First-principles data

Formula & Case & Functional & Remark & Minimum eigenvalue of the total (electronic + ionic) dielectric tensor & Second-largest eigenvalue of the total (electronic + ionic) dielectric tensor & Largest principal static dielectric constant \\
\hline
perovskite BaTiO3 with 3 Zr for Ti in 8 formula units & one quasi-random cell, stress-free, space group Cm, pseudocubic axes a ≤ b ≤ c, single domain at 0 K and fixed strain & r2SCAN+rVV10 with PBEsol's Born charges and ε∞ & this method missed its lab check; the cell is polar, so this may be a frozen ferroelectric's response & 41.3 & 50.3 & 52.2 \\
rutile TiO2 with 2 La for Ti and 1 O vacancy in 8 formula units & lowest arrangement found, (001) film at +2% biaxial strain, space group P1, the ideal rutile cell's axes a ≤ b, single domain at 0 K and fixed strain & r2SCAN+rVV10 with PBEsol's Born charges and ε∞ & this method missed its lab check; the rutile cell is partly reconstructed; undoped rutile TiO2 comes out much too soft & 13.1 & 29.8 & 45.6 \\
rutile TiO$_{2}$ with 1 Ti replaced by Mg and 1 oxygen vacancy in a supercell of 8 formula units & single-domain epitaxial (110) film at 0 K, biaxial strain of -2%, fixed cell, most stable of the arrangements tested, Cm phase, ideal rutile frame with a ≤ b & r2SCAN+rVV10 with PBEsol's Born charges and ε∞ & this method missed its lab check; for one orientation of the dopants; the cell is polar, so this may be a frozen ferroelectric's response; undoped rutile TiO2 comes out much too soft & 30.2 & 40.4 & 68.4 \\
perovskite SrTiO3 with 4 Zr for Ti in 8 formula units & one quasi-random cell, stress-free, space group Cc, pseudocubic axes a ≤ b ≤ c, single domain at 0 K and fixed strain & PBEsol & the same calculation in r2SCAN+rVV10 missed its lab check; the cell is polar, so this may be a frozen ferroelectric's response; omits the quantum motion that keeps real SrTiO3 non-polar & 50.6 & 57.9 & 86.3 \\
In/Ta co-substituted anatase TiO$_{2}$ with 1 In and 1 Ta on the Ti sublattice per 8 f.u. & minimum-energy configuration among those examined, no residual stress, sp. gr. P$\bar{4}$2m, anatase parent-cell axes (a ≤ b), monodomain at constant strain and 0 K & r2SCAN+rVV10 with PBEsol's Born charges and ε∞ & this method missed its lab check; a very soft mode makes the permittivity uncertain along one axis; functionals disagree over twofold along one direction; functionals disagree on whether it's polar; its symmetry isn't settled & 20.6 & 206 & 206 \\
Ca-doped Sr$_{3}$Ti$_{2}$O$_{7}$ (Ruddlesden-Popper phase, 2 Sr replaced per 2 formula units) & lowest arrangement found, stress-free, space group Cc, the ideal Ruddlesden-Popper cell's axes a ≤ b, single domain at 0 K and fixed strain & PBEsol & the same calculation in r2SCAN+rVV10 missed its lab check; the cell is polar, so this may be a frozen ferroelectric's response & 29.1 & 86.1 & 92.0 \\
rutile TiO2 with 1 Zn for Ti and 1 O vacancy in 8 formula units & lowest arrangement found, stress-free, space group Cm, the ideal rutile cell's axes a ≤ b, single domain at 0 K and fixed strain & PBEsol & the same calculation in r2SCAN+rVV10 missed its lab check; the cell is polar, so this may be a frozen ferroelectric's response; undoped rutile TiO2 comes out much too soft & 60.8 & 71.0 & 115 \\
perovskite SrTiO$_{3}$ with 1 Ti replaced by Zr in a supercell of 4 formula units & epitaxial (110) film, -2% misfit strain, single-domain P1 phase, pseudocubic frame with a ≤ b, at 0 K and constant strain & PBEsol & the same calculation in r2SCAN+rVV10 missed its lab check; for one orientation of the dopants; the cell is polar, so this may be a frozen ferroelectric's response; omits the quantum motion that keeps real SrTiO3 non-polar & 65.3 & 94.1 & 187 \\
Al/Ta co-substituted rutile TiO$_{2}$ (2 Al and 2 Ta per 8 f.u., each replacing one Ti) & lowest arrangement found, stress-free, space group Imma, the ideal rutile cell's axes a ≤ b, single domain at 0 K and fixed strain & LDA & the same calculation in r2SCAN+rVV10 missed its lab check; undoped rutile TiO2 comes out much too soft & 31.2 & 76.0 & 92.4 \\
perovskite phase of NaTaO$_{3}$ & (001) film at +3% biaxial strain, space group Cc, pseudocubic axes a ≤ b, single domain at 0 K and fixed strain & PBEsol & the same calculation in r2SCAN+rVV10 missed its lab check; a very soft mode makes the permittivity uncertain normal to the film; the cell is polar, so this may be a frozen ferroelectric's response; the soft mode is very sensitive to the pseudopotentials & 40.8 & 62.3 & 84.7 \\
Ca$_{3}$Ti$_{2}$O$_{7}$ (Ruddlesden-Popper) & stress-free, space group Cmc21, the ideal Ruddlesden-Popper cell's axes a ≤ b, single domain at 0 K and fixed strain & PBEsol & the same calculation in r2SCAN+rVV10 missed its lab check; the cell is polar, so this may be a frozen ferroelectric's response & 26.6 & 83.0 & 98.1 \\
perovskite phase of CdHfO$_{3}$ & R3c, relaxed at zero stress, pseudocubic axes a ≤ b ≤ c, monodomain, mechanically clamped response at 0 K & r2SCAN+rVV10 with PBEsol's Born charges and ε∞ & not checked against measurements & 20.9 & 20.9 & 31.3 \\